DFT results

Calculations on α-quartz-type aluminum phosphate with DFT-r2SCAN yield a largest linear electro-optic coefficient of 0.29 pm/V, a largest EO figure of merit n³r of 1.01 pm/V and a largest n³r divided by the dielectric constant along the field of 0.22 pm/V.
Calculations on silver tricyanomethanide (Ima2, #46) with r2SCAN+rVV10 and r2SCAN yield a single-crystal elastic constant C11 of 56.0 GPa, a single-crystal elastic constant C12 of 22.2 GPa, a single-crystal elastic constant C13 of 51.3 GPa, a single-crystal elastic constant C22 of 21.4 GPa, a single-crystal elastic constant C23 of 23.8 GPa and a single-crystal elastic constant C33 of 65.2 GPa.